The band of the twist of CH2 bonded to C and O (mixed with the rock of CH3 bonded to C; 3 modes per cell) at the reacting site after the step O-H* + Hf(OEt)4 → O-Hf(OEt)3* + EtOH on (101) surface of α-cristobalite SiO2 with 4.9 Q³ silanols/nm² (1.6 nm² cell) was studied in DFT (PBEsol) (remark: such values missed their lab check in r2SCAN+rVV10; the product may have lower forms), where its intensity-weighted band centre (harmonic) equals 1250 cm⁻¹.